{"formula": "the gas-phase dissociative electron attachment e⁻ + Rh(NMe2)2 → Rh(NMe2) + NMe2⁻", "xc": "PBE0-D3(BJ)//ωB97X-D3(BJ)", "remark": "not checked against measurements", "thermochemical threshold at 0 K [eV]": 2.20}
{"formula": "the gas-phase ion-pair formation e⁻ + SnCl3(NMe2) → SnCl2(NMe2)⁺ + Cl⁻ + e⁻", "xc": "PBE0-D3(BJ)//ωB97X-D3(BJ)", "remark": "not checked against measurements", "thermochemical threshold at 0 K [eV]": 7.68}